Simulation summary

Within HSEsol, a (100) film of YPd2Si2 (about 8 Å thick) (remark: doubtful) is found to have a mean density of states in a window of roughly ±0.2 eV centred on EF of 0.441 states/eV per atom.
the Hf-Ta-Ni compound HfTaNi6 [P-6m2, no. 187] was studied in r2SCAN-L, where its mean density of states in a window of roughly ±0.4 eV centred on EF equals 0.460 states/eV per atom.
Within HISS, V(Si)[0] (site 3 of 4) in Ti3PtSi4 (titanium platinum silicide) [Pm, no. 6] (32 atoms per supercell) is found to have a mean density of states in a window of roughly ±0.4 eV centred on EF of 0.337 states/eV per atom.
Within r2SCAN, In(i)[0] in Y-Rh-In compound Y3Rh4In7 [P-1, no. 2] (28 atoms per supercell, pure elements as reference) is found to have a defect formation energy of 1.1 eV.
LiLuS2 (lithium lutetium sulfide) [I41/amd, no. 141] was studied in HSE06, where its theoretical band gap equals 3.0 eV.
ordered In1.5Al0.5O3 [P-6m2, no. 187] was studied in PBEsol, where its compression modulus equals 174 GPa.
The (101) face of Ba4SnP (barium tin phosphide) [P4/mmm, no. 123] (film thickness 9.1 Å) was studied in r2SCAN, where its surface energy per unit area equals 0.4 J m-2.
Hf(Zr) in Sc-Zr compound Sc3Zr [P-6m2, no. 187] (substituted fraction x = 1/9) was studied in HSE06, where its mean density of states in a window of roughly ±0.4 eV centred on EF equals 1.251 states/eV per atom.
Within optB88-vdW, La2Pd4Ge3Si [P-4m2] is found to have a mean density of states in a window of roughly ±0.4 eV centred on EF of 0.518 states/eV per atom.
The (001) face of K2IrBr6 (potassium iridium bromide) [C2/m, no. 12] (film thickness 11.9 Å) was studied in PBEsol, where its surface energy per unit area equals 0.1 J m-2.
Within HSE06, the (010) face of B3PAsSb [Cm, no. 8] (film thickness 3.4 Å) is found to have a theoretical Eg^dir of 2.309 eV.
Li3ClI2 [Imm2, no. 44] was studied in vdW-DF-cx, where its CBM effective mass equals 0.40 mₑ.
Within r2SCAN, Y(La)[0] in LaYAsSb [R3m, no. 160] (28 atoms per supercell, pure elements as reference) is found to have a defect formation energy of 0.2 eV.
V(Cd)[0] in hexagonal LiCdBO3 (36 atoms per supercell) was studied in HSE06 (remark: doubtful: a hybrid seldom loses a moment, so this one has probably kept a false state from its start), where its theoretical widest band gap in the vicinity of the Fermi level equals 3.106 eV, its theoretical gap between the highest occupied and lowest unoccupied levels equals 0.480 eV, its total magnetization of the cell equals 0.000 Bohr magnetons and its max. atomic spin moment ms equals 0.517 Bohr magnetons.
Within LDA, the (10-11) face of MgHfO3 (magnesium hafnium oxide) [R-3, no. 148] (film thickness 13.1 Å) is found to have an electron affinity χ of 3.0 eV.
Within HSEsol, the (010) surface of Ca2NiWO6 [P21/c] (8.3 Å film) is found to have an E_vac − E_VBM of 6.5 eV.
Within HSE06, ordered Hf2.5Zr0.5Co [Cm, no. 8] is found to have an E_form of 0.0 eV/atom.
Within r2SCAN, the Mg-Cu-In compound MgCu2In [Fm-3m, no. 225] is found to have a mean density of states in a window of roughly ±0.2 eV centred on EF of 0.203 states/eV per atom and an average band velocity magnitude at EF of 13.13 10⁵ m/s.
the Ga-Sn-Bi compound GaSnBi [Cm, no. 8] was studied in PBEsol (remark: doubtful: the k-mesh, or the interpolation on it, may be too coarse), where its atomic volume equals 25 Å³/atom.
Within PBEsol, Cd(In) in Zr-Pd-In compound ZrPdIn2 [P4/mmm, no. 123] (substituted fraction x = 1/16) is found to have a mean density of states in a window of roughly ±0.4 eV centred on EF of 0.472 states/eV per atom.
Hf(Zr) (next to 10 Ge) in Zr4GaGe7 (zirconium gallium germanide) [C2, no. 5] (substituted fraction x = 1/16) was studied in r2SCAN+D3(BJ)-ATM, where its mean density of states in a window of roughly ±0.4 eV centred on EF equals 0.221 states/eV per atom.
Within r2SCAN+D4, Bi(Cd) (site 1 of 2) in ordered Mg0.25Cd0.75Te [Amm2, no. 38] (16.7% Bi substitution) is found to have a total magnetization of the cell of 0.938 Bohr magnetons and a max. atomic spin moment ms of 0.356 Bohr magnetons.
Within r2SCAN, Au substituting for Cu in Cu2ZnSiS4 [Pmn21] (12.5% Au) is found to have a unit cell dimension a of 7.325 angstrom, a unit-cell parameter b of 6.453 angstrom, a length of lattice vector c of 6.164 angstrom, an average distance from the impurity site to the 4 nearest atoms of 2.475 angstrom and a volumetric strain based on volume per atom of 1.654 %.
Nb(Ru) in Ru-Al compound Ru2Al3 [I4/mmm, no. 139] (substituted fraction x = 1/10) was studied in HSE06 (remark: doubtful: it includes the strain energy of another functional's geometry), where its substitution energy equals 2.1 eV.